First-principles data

Formula	Symmetry	Theory	Result
monoclinic Te3O5F2	P2_1, no. 4	r²SCAN	ε_inf 4.33
hexagonal LiMgBO3 (lithium magnesium borate)	P6_3/m, no. 176	r²SCAN	ε_inf 2.66; wavenumber of the softest optical phonon 188 cm^-1; highest Γ-point phonon frequency including LO–TO splitting 1403 cm^-1; reciprocal effective permittivity for polarons (1/ε∞ − 1/ε0) 0.244
rhombohedral PbHgSnTe3	R3m, no. 160	r²SCAN	ε_inf 20.02
LiSb5S8	P-1	r²SCAN	ε_inf 9.63
orthorhombic WOI3	Immm, no. 71	r²SCAN	ε_inf 8.83; wavenumber of the softest optical phonon 23 cm^-1; highest Γ-point phonon frequency including LO–TO splitting 645 cm^-1; refractive index for light polarised along the slowest principal axis 3.65; largest principal component of the Born dynamical charge on tungsten 11.37 e
NaNO3	Cc	GGA-PBEsol	ε_inf 2.17; wavenumber of the lowest optical phonon at the Γ point 60 cm^-1; highest Γ-point phonon frequency including LO–TO splitting 1466 cm^-1; mean polar phonon frequency 101 cm^-1
cubic Cs2Mg2W3O12	P2_13, no. 198	r²SCAN	ε_inf 2.84; wavenumber of the lowest optical phonon at the Γ point 35 cm^-1; highest Γ-point phonon frequency including LO–TO splitting 988 cm^-1
tetragonal RhTaO4	P-42_1m, no. 113	r²SCAN	ε_inf 7.59
LaGaO3	I4/mcm	r²SCAN	ε_inf 4.68; wavenumber of the lowest optical phonon at the Γ point -93 cm^-1; highest Γ-point phonon frequency including LO–TO splitting 731 cm^-1
monoclinic NaCaTi2VSiO10	C2, no. 5	r²SCAN	ε_inf 4.36; wavenumber of the lowest optical phonon at the Γ point 81 cm^-1; highest Γ-point phonon frequency including LO–TO splitting 990 cm^-1; mean polar phonon frequency 141 cm^-1
rhombohedral KVBr6	R-3, no. 148	r²SCAN	ε_inf 9.92
rhombohedral LuGaF6	R-3, no. 148	r²SCAN	ε_inf 2.11; wavenumber of the lowest optical phonon at the Γ point 100 cm^-1; highest Γ-point phonon frequency including LO–TO splitting 635 cm^-1
tetragonal GaAlCl4 (gallium(I) tetrachloroaluminate)	P4/n, no. 85	r²SCAN	ε_inf 3.04
hexagonal NaBeAs	P6_3/mmc, no. 194	r²SCAN	ε_inf 7.11
rhombohedral Li5Nb5W3O24	R3, no. 146	r²SCAN	ε_inf 5.09; wavenumber of the lowest optical phonon at the Γ point 54 cm^-1; highest Γ-point phonon frequency including LO–TO splitting 984 cm^-1; mean polar phonon frequency 165 cm^-1
trigonal SbTeI (antimony telluroiodide)	P3m1, no. 156	r²SCAN	ε_inf 12.88
tetragonal TlGaTe2 (thallium gallium telluride)	I4/mcm, no. 140	r²SCAN	ε_inf 11.74
orthorhombic LiBe2(BO3)F2	Ccc2, no. 37	r²SCAN	ε_inf 1.87
cubic La3Cu3P4	I-43d, no. 220	r²SCAN	ε_inf 16.14; wavenumber of the lowest optical phonon at the Γ point 61 cm^-1; highest Γ-point phonon frequency including LO–TO splitting 266 cm^-1
tetragonal CaRe2O8 (calcium perrhenate)	P4/nnc, no. 126	r²SCAN	ε_inf 2.63; wavenumber of the lowest optical phonon at the Γ point 52 cm^-1; highest Γ-point phonon frequency including LO–TO splitting 1023 cm^-1
hexagonal BeF2 (beryllium fluoride)	P6_3mc, no. 186	r²SCAN	ε_inf 1.55
trigonal LiCuZnS2	P3m1, no. 156	r²SCAN	ε_inf 6.19; wavenumber of the softest optical phonon 50 cm^-1; highest Γ-point phonon frequency including LO–TO splitting 349 cm^-1; vibrational frequency of lithium moving in phase with its own copies 233 cm^-1
monoclinic LiCuO2	P2_1/c, no. 14	r²SCAN	ε_inf 10.80
Tl2TeS2	Cmc21	r²SCAN	ε_inf 11.17